DFT results

We ran RPBE on rescaled rev-vdW-DF2 geometries on a layer of atomic O on the Ru(10-10) surface (10.1 O/nm²) (remark: the same calculation in rev-vdW-DF2 missed its lab check on pure metals) and found that its average binding energy per O with μ_O = E(H2O, g) − E(H2, g), negative if exothermic is 0.21 eV. We ran r²SCAN+rVV10 on rescaled rev-vdW-DF2 geometries on a layer of atomic O on the W(110) surface (5.3 O atoms/nm²) (remark: the same calculation in rev-vdW-DF2 missed its lab check on pure metals) and found that its average binding energy per O with μ_O = E(H2O, g) − E(H2, g), negative if exothermic is -1.94 eV.